## monoclinic HfO2 (space group P21/c), C on O's site next to interstitial H, on the O site with 4 Hf neighbours at a mean 2.20 Å, net spin 1 μB at charge -2 and 0 μB at charge -3
hybrid DFT (HSE06) results
remark: one charge is never the lowest (negative U); the pair isn't bound at some charges; such values missed their lab check
0 K emission peak width (FWHM) for capture of a CBM electron by the -2 charge state: 0.50 eV